DFT results

amorphous indium gallium zinc oxide with an atomic ratio of In:Ga:Zn = 2:1:1, Ga atom (bonded to 4 O; to 5 O without the defect; 2.21 Å from the defect) at an O vacancy (charge +2; the missing O was bonded to 1 In and 2 Ga; nearest metals Ga at 1.7 Å, Ga at 2.2 Å, In at 2.3 Å, Zn at 3.1 Å and In at 3.3 Å); r2SCAN (remark: such values missed their lab check; a learned potential made the glass; includes a lasting rearrangement of the glass; the sign means little, as η is near 1); ⁷¹Ga quadrupolar coupling constant C_Q -13.6 MHz; quadrupolar asymmetry 0.93
amorphous indium gallium zinc oxide with an atomic ratio of In:Ga:Zn = 1:2:1, Ga atom (neighbours O at 1.87, 1.90 and 1.92 Å; H at 1.57 Å; nearest metal Zn at 3.00 Å; 1.57 Å from the defect) at an O vacancy holding one H (charge +1; as H on metal; the missing O was bonded to 2 Ga and 1 Zn; nearest metals Ga at 1.6 Å, Zn at 2.6 Å, Ga at 2.7 Å, Ga at 2.9 Å and Ga at 3.1 Å); LAK on r2SCAN geometries (remark: such values missed their lab check; a learned potential made the glass); ⁷¹Ga quadrupolar coupling constant C_Q 28.9 MHz; quadrupolar asymmetry 0.71
amorphous Ga-Zn oxide (Ga:Zn = 5:1), Ga atom (bonded to 5 O; to 6 O without the defect; 3.43 Å from the defect) at interstitial H (charge +1; as a hydroxyl; nearest metals Ga at 2.3 Å, Ga at 2.4 Å, Ga at 2.7 Å, Ga at 2.9 Å and Ga at 3.0 Å); LAK on r2SCAN geometries (remark: such values missed their lab check; a learned potential made the glass); ⁷¹Ga quadrupolar coupling constant C_Q 17.4 MHz
a-In-Ga-O (cation ratio In:Ga = 1:5), Ga atom (bonded to 5 O; to 4 O without the defect; 2.76 Å from the defect) at an O vacancy (charge +2; the missing O was bonded to 3 Ga; nearest metals Ga at 1.9 Å, Ga at 2.2 Å, Ga at 2.8 Å, Ga at 3.0 Å and Ga at 3.3 Å); r2SCAN (remark: such values missed their lab check; a learned potential made the glass; includes a lasting rearrangement of the glass); ⁷¹Ga quadrupolar coupling constant C_Q 27.5 MHz; quadrupolar asymmetry 0.62
a-Ga-Zn-O (cation ratio Ga:Zn = 1:5), Ga atom (bonded to 4 O; 3.58 Å from the defect) at an O vacancy holding one H (charge -1; as H on metal; the missing O was bonded to 4 Zn; nearest metals Zn at 1.6 Å, Zn at 1.7 Å, Zn at 1.7 Å, Zn at 2.2 Å and Zn at 3.5 Å); LAK on r2SCAN geometries (remark: such values missed their lab check; a learned potential made the glass; metals trap two of the electrons, and in HSE06 such forms are almost never as stable as charge +1); ⁷¹Ga quadrupolar coupling constant C_Q 11.1 MHz
amorphous indium gallium zinc oxide with an atomic ratio of In:Ga:Zn = 1:4:1, Ga atom (bonded to 4 O; 3.76 Å from the defect) at interstitial H (charge -1; as a hydroxyl; nearest metals Ga at 2.4 Å, Zn at 2.5 Å, Ga at 2.8 Å, In at 2.8 Å and Zn at 3.0 Å); HSE06 on r2SCAN geometries (remark: such values missed their lab check; a learned potential made the glass; metals trap two of the electrons, and in HSE06 such forms are almost never as stable as charge +1); ⁷¹Ga quadrupolar coupling constant C_Q -17.7 MHz
a-In-Ga-O (cation ratio In:Ga = 2:1), Ga atom (bonded to 5 O; to 4 O without the defect; 2.80 Å from the defect) at an O vacancy holding two H (charge 0; as two H on metals; the missing O was bonded to 2 In and 2 Ga; nearest metals In at 1.9 Å, Ga at 2.1 Å, In at 2.1 Å, Ga at 2.9 Å and Ga at 3.4 Å); HSE06 on r2SCAN geometries (remark: such values missed their lab check; a learned potential made the glass; includes a lasting rearrangement of the glass); ⁷¹Ga quadrupolar coupling constant C_Q 30.3 MHz
a-Ga-Zn-O (cation ratio Ga:Zn = 1:1), Ga atom (bonded to 4 O; 2.77 Å from the defect) at interstitial H (charge -1; as a hydroxyl; nearest metals Zn at 2.3 Å, Zn at 2.5 Å, Zn at 2.6 Å, Zn at 2.6 Å and Ga at 2.8 Å); LAK on r2SCAN geometries (remark: such values missed their lab check; a learned potential made the glass; metals trap two of the electrons; the sign means little, as η is near 1); ⁷¹Ga quadrupolar coupling constant C_Q -8.3 MHz
non-crystalline Ga₂O₃, Ga atom (bonded to 4 O; 2.65 Å from the defect) at an O vacancy with one H 3.0 Å away (charge -1; as H on metal; the missing O was bonded to 3 Ga; the metals nearest to the vacant site are Ga at 1.0 Å, Ga at 1.8 Å, Ga at 2.5 Å, Ga at 3.0 Å and Ga at 3.2 Å); r2SCAN (remark: such values missed their lab check; a learned potential made the glass; metals trap two of the electrons; includes a lasting rearrangement of the glass); ⁷¹Ga quadrupolar coupling constant C_Q 37.4 MHz; quadrupolar asymmetry 0.62
a-Ga-Zn-O (cation ratio Ga:Zn = 1:2), Ga atom (bonded to 4 O; 3.62 Å from the defect) at an O vacancy (charge +2; the missing O was bonded to 4 Zn; nearest metals Zn at 1.9 Å, Zn at 2.1 Å, Zn at 2.4 Å, Zn at 3.0 Å and Zn at 3.3 Å); HSE06 on r2SCAN geometries (remark: such values missed their lab check; a learned potential made the glass); ⁷¹Ga quadrupolar coupling constant C_Q 19.3 MHz
a-Ga-Zn-O (cation ratio Ga:Zn = 2:1), Ga atom (bonded to 4 O at 1.82 to 1.90 Å) (the higher in coupling of 2 such), sample 4, generated by quenching, no defect introduced; r2SCAN (remark: such values missed their lab check; a learned potential made the glass); ⁷¹Ga quadrupolar coupling constant C_Q -15.9 MHz; quadrupolar asymmetry 0.11
amorphous indium gallium zinc oxide with an atomic ratio of In:Ga:Zn = 2:3:1, Ga atom (bonded to 4 O; 2.68 Å from the defect) at interstitial H (charge -1; as a hydroxyl; nearest metals Zn at 2.3 Å, Zn at 2.4 Å, In at 2.6 Å, Ga at 2.6 Å and Ga at 2.7 Å); r2SCAN (remark: such values missed their lab check; a learned potential made the glass; metals trap two of the electrons, and in HSE06 such forms are almost never as stable as charge +1; includes a lasting rearrangement of the glass); ⁷¹Ga quadrupolar coupling constant C_Q 8.5 MHz; quadrupolar asymmetry 0.87
amorphous indium gallium zinc oxide with an atomic ratio of In:Ga:Zn = 3:2:1, Ga atom (bonded to 4 O; to 5 O without the defect; 3.60 Å from the defect) at an O vacancy (charge +2; the missing O was bonded to 1 In and 2 Ga; nearest metals In at 1.9 Å, Ga at 2.2 Å, Ga at 2.7 Å, Ga at 3.4 Å and Ga at 3.5 Å); r2SCAN (remark: such values missed their lab check; a learned potential made the glass; includes a lasting rearrangement of the glass); ⁷¹Ga quadrupolar coupling constant C_Q -24.1 MHz; quadrupolar asymmetry 0.37
amorphous InGaZnO4 (cooled at 3 K/ps), Ga atom (bonded to 4 O; 3.09 Å from the defect) at an O vacancy holding one H (charge -1; as H on metal; the missing O was bonded to 2 In and 1 Zn; nearest metals In at 1.8 Å, In at 1.9 Å, Zn at 2.2 Å, Ga at 3.3 Å and Zn at 3.5 Å); HSE06 on r2SCAN geometries (remark: such values missed their lab check; a learned potential made the glass; it may ionize in a larger cell; metals trap two of the electrons, and in HSE06 such forms are almost never as stable as charge +1); ⁷¹Ga quadrupolar coupling constant C_Q 16.4 MHz
amorphous indium gallium zinc oxide with an atomic ratio of In:Ga:Zn = 1:1:4, Ga atom (bonded to 4 O; 3.94 Å from the defect) at interstitial H (charge -1; as a hydroxyl; nearest metals Zn at 2.5 Å, In at 2.6 Å, Zn at 2.9 Å, In at 2.9 Å and Zn at 3.4 Å); LAK on r2SCAN geometries (remark: such values missed their lab check; a learned potential made the glass; metals trap two of the electrons, and in HSE06 such forms are almost never as stable as charge +1; includes a lasting rearrangement of the glass); ⁷¹Ga quadrupolar coupling constant C_Q -12.8 MHz
amorphous In-Ga-Zn oxide (In:Ga:Zn = 1:3:2), Ga atom (bonded to 5 O; 3.86 Å from the defect) at an O vacancy (charge 0; the missing O was bonded to 1 In and 2 Ga; nearest metals Ga at 1.6 Å, Ga at 1.8 Å, In at 2.5 Å, Ga at 3.0 Å and Zn at 3.2 Å); r2SCAN (remark: such values missed their lab check; a learned potential made the glass); ⁷¹Ga quadrupolar coupling constant C_Q 22.8 MHz; quadrupolar asymmetry 0.75
amorphous In-Ga oxide (In:Ga = 1:1), Ga atom (with a share of the trapped electrons; neighbours O at 1.89, 1.89 and 1.96 Å; nearest metal Ga at 2.66 Å; 1.53 Å from the defect) at an O vacancy (charge 0; the missing O was bonded to 3 Ga; nearest metals Ga at 1.5 Å, Ga at 1.6 Å, Ga at 2.4 Å, In at 3.4 Å and Ga at 3.4 Å); HSE06 on r2SCAN geometries (remark: such values missed their lab check; a learned potential made the glass; the sign means little, as η is near 1); ⁷¹Ga quadrupolar coupling constant C_Q -15.4 MHz; quadrupolar asymmetry 1
a-In-Ga-O (cation ratio In:Ga = 1:2), Ga atom (bonded to 4 O; 2.90 Å from the defect) at an O vacancy holding one H (charge +1; as H on metal; the missing O was bonded to 1 In and 2 Ga; nearest metals Ga at 1.9 Å, In at 2.2 Å, Ga at 2.3 Å, Ga at 3.1 Å and Ga at 3.7 Å); LAK on r2SCAN geometries (remark: such values missed their lab check; a learned potential made the glass); ⁷¹Ga quadrupolar coupling constant C_Q -6.6 MHz
amorphous indium gallium zinc oxide with an atomic ratio of In:Ga:Zn = 1:3:6, Ga atom (bonded to 4 O; 3.94 Å from the defect) at an O vacancy (charge +2; the missing O was bonded to 2 Ga and 1 Zn; nearest metals Ga at 1.6 Å, Ga at 2.0 Å, Zn at 2.4 Å, Ga at 3.3 Å and Zn at 3.3 Å); LAK on r2SCAN geometries (remark: such values missed their lab check; a learned potential made the glass; includes a lasting rearrangement of the glass; the sign means little, as η is near 1); ⁷¹Ga quadrupolar coupling constant C_Q 14.2 MHz
amorphous In-Ga oxide (In:Ga = 3:1), Ga atom (with a share of the trapped electrons; neighbours O at 1.85, 1.90 and 1.92 Å; nearest metal Ga at 3.06 Å; 1.7 Å from the defect) at an O vacancy (charge 0; the missing O was bonded to 2 In and 2 Ga; nearest metals Ga at 1.7 Å, In at 2.3 Å, Ga at 2.4 Å, In at 2.5 Å and Ga at 3.5 Å); HSE06 on r2SCAN geometries (remark: such values missed their lab check; a learned potential made the glass; the structure isn't a minimum in HSE06; it may ionize in a larger cell); ⁷¹Ga quadrupolar coupling constant C_Q 11.1 MHz; quadrupolar asymmetry 0.30